First-principles data

r²SCAN + T-matrix and Boltzmann transport predicts that an Y atom occupying a Si lattice site in 3C-SiC (charge +1, 2 unpaired electrons, no free-carrier scattering, 1e20 defects/cm³) (remark: this method missed its lab check on dopants that give free carriers; the defect's scattering is probably a little low; leaves out scattering by the defect's spin or reorientation; may not be converged in the phonon mesh) has a κL (300 K, defect IFC perturbation only) of 195 W m-1 K-1.